Simulation summary

## Si(100)-(2×1):Br with one Br per dimer atom, etch step (*Si)2(*SiBr)SiBr + HF(g) → (*Si)2(*SiBr)SiF + HBr(g) (HF replacing Br), simulation box with 1.18 nm² in-plane area
HSE06-D3(BJ)//r2SCAN+rVV10 results
remark: not checked against measurements
adsorption energy ΔE_ads of the unreacted species (more negative = more strongly bound): -0.13 eV
ΔE_rxn with reactants and products at infinite separation: 0.07 eV
reaction energy before product desorption (relative to isolated reactants): -0.17 eV
energy required to desorb the volatile reaction product: 0.25 eV

## InP (001) (clean, 2x4 mixed-dimer reconstruction), reaction Zn(C2H5)2(g) → ZnC2H5* + C2H5* (dissociative adsorption; ZnC2H5 goes to the P atom and C2H5 to the In atom) at the two atoms of one dimer (bare In and bare P), slab model with a 2.77 nm² lateral cell
rev-vdW-DF2//r2SCAN+rVV10 results
remark: not checked against measurements
E_ads of the unreacted molecule (negative = bound): -0.50 eV
product energy referenced to the separated reactants: -1.16 eV

## H-terminated Si(001)-(2×1), reaction SiH3CH3(g) + H* → SiH2CH3* + H2(g) (exchange with a surface group; the two bonds swap partners) at a surface Ge atom next to Si, simulation box cross-sectional area: 2.36 nm2
RPBE//r2SCAN+rVV10 results
remark: not checked against measurements
binding energy of the reactant to the surface (negative if bound): 0.21 eV
reaction energy with reactants and products at infinite separation: -0.04 eV

## H-covered 4H-SiC(0001), reaction SiH3(g) + H* → SiH4(g) (abstraction by a radical) at a surface Si atom, slab model with a 0.98 nm² lateral cell
r2SCAN+rVV10 results
remark: not checked against measurements
E_ads of the unreacted molecule (negative = bound): -0.14 eV
energy of the separated products relative to the separated reactants: -0.08 eV
energy of the adsorbed products relative to the separated reactants, before desorption: -0.19 eV
energy cost of desorbing the gaseous product from the surface: 0.11 eV